ωB97M-V/SMD//B3LYP-D4 run on first transition state in the aqueous cleavage of the Ti-N bond of Ti(OH)3-NH2 (a cluster model of the oxidised surface of a nitride of Ti) by HF, 3 further explicit waters, etchant at 1 mol/L, a path on which the metal first binds the new group; at this point: Ti-F forms finished: Ti–N(leaving group) Wiberg bond index = 0.41, IAO charge on the central Ti atom = 1.50 e, IAO charge on the leaving N = -0.77 e, Wiberg bond order (WBO) of the forming titanium–fluorine bond = 0.08
ωB97M-V/SMD//B3LYP-D4 run on first intermediate in the aqueous cleavage of the Ti-N bond of Ti(OH)3-NH2 (a cluster model of the oxidised surface of a nitride of Ti) by HCl, 3 further explicit waters, etchant at 1 mol/L, its parts already together, a path on which the metal first binds the new group; at this point: with the bond whole and a new group other than water on the metal finished: Ti–N(leaving group) Wiberg bond index = 0.92, IAO charge on the central Ti atom = 1.31 e, IAO charge on the leaving N = -0.92 e, Ti-Cl Wiberg bond order (new bond) = 0.64
ωB97M-V/SMD//B3LYP-D4 run on second intermediate in the aqueous cleavage of the Ti-N bond of Ti(OH)3-NHTi(OH)3 (a cluster model of the oxidised surface of a nitride of Ti) by two HF, 3 further explicit waters, etchant at 1 mol/L, its parts already together, a path on which the metal first binds the new group; at this point: with the bond whole and a new group other than water on the metal finished: Ti–N(leaving group) Wiberg bond index = 0.44, IAO charge on the central Ti atom = 1.48 e, IAO charge on the leaving N = -0.94 e
ωB97M-V/SMD//B3LYP-D4 run on second transition state in the aqueous cleavage of the Ti-N bond of Ti(OOH)(OH)2-NHTi(OH)3 (a cluster model of titanium nitride in peroxide) by H2O2 (keeping its O-O bond), 3 further explicit waters, etchant at 1 mol/L, a path on which the metal first binds the new group; at this point: Ti-N breaks finished: Ti–N(leaving group) Wiberg bond index = 0.06, IAO charge on the central Ti atom = 1.35 e, IAO charge on the leaving N = -0.91 e
ωB97M-V/SMD//B3LYP-D4 run on first transition state in the aqueous cleavage of the Ti-N bond of Ti(OH)3-NHTi(OH)3 (a cluster model of the oxidised surface of a nitride of Ti) by H3PO4, 3 further explicit waters, etchant at 1 mol/L, a path on which the metal first binds the new group; at this point: Ti-O forms finished: Ti–N(leaving group) Wiberg bond index = 0.56, IAO charge on the central Ti atom = 1.44 e, IAO charge on the leaving N = -0.94 e, Wiberg bond order (WBO) of the forming titanium–oxygen bond = 0.04
ωB97M-V/SMD//B3LYP-D4 run on second intermediate in the aqueous cleavage of the Ti-N bond of Ti(NH2)3-NHTi(NH2)3 (a cluster model of a nitrogen-rich nitride of Ti) by HF with H3O⁺, 3 further explicit waters, etchant at 1 mol/L, its parts already together, a path on which the metal first binds the new group; at this point: with the bond whole and a new group other than water on the metal finished: Ti–N(leaving group) Wiberg bond index = 0.51, IAO charge on the central Ti atom = 1.43 e, IAO charge on the leaving N = -0.90 e
ωB97M-V/SMD//B3LYP-D4 run on first intermediate in the aqueous cleavage of the Ti-N bond of Ti(OH)3-NH2 (a cluster model of the oxidised surface of a nitride of Ti) by H2O2 (keeping its O-O bond), 3 further explicit waters, etchant at 1 mol/L, a path on which the metal first binds the new group; at this point: with the bond whole and a new group other than water on the metal finished: Ti–N(leaving group) Wiberg bond index = 0.33, IAO charge on the central Ti atom = 1.37 e, IAO charge on the leaving N = -0.79 e
ωB97M-V/SMD//B3LYP-D4 run on the first transition state in the aqueous cleavage of the Ti-N bond of Ti(OOH)(OH)2-NHTi(OH)3 (a cluster model of titanium nitride in peroxide) by HF2⁻, 3 further explicit waters, etchant at 1 mol/L, a path on which the metal first binds the new group; at this point: Ti-F forms and H transfer finished: Ti–N(leaving group) Wiberg bond index = 0.55, IAO charge on the central Ti atom = 1.48 e, IAO charge on the leaving N = -0.95 e, Wiberg bond order (WBO) of the forming titanium–fluorine bond = 0.05
ωB97M-V/SMD//B3LYP-D4 run on the first intermediate in the aqueous cleavage of the Ti-N bond of Ti(OH)3-NHTi(OH)3 (a cluster model of the oxidised surface of a nitride of Ti) by HO2⁻ (keeping its O-O bond), 3 further explicit waters, etchant at 1 mol/L, a path on which the metal first binds the new group; at this point: with the bond whole and a new group other than water on the metal finished: Ti–N(leaving group) Wiberg bond index = 0.44, IAO charge on the central Ti atom = 1.37 e, IAO charge on the leaving N = -0.97 e
ωB97M-V/SMD//B3LYP-D4 run on the intermediate in the aqueous cleavage of the Ti-N bond of Ti(OH)3-NHTi(OH)3 (a cluster model of the oxidised surface of a nitride of Ti) by NH3, 3 further explicit waters, etchant at 1 mol/L, a path on which the metal first binds the new group; at this point: with the bond whole and a new group other than water on the metal finished: Ti–N(leaving group) Wiberg bond index = 0.47, IAO charge on the central Ti atom = 1.50 e, IAO charge on the leaving N = -0.94 e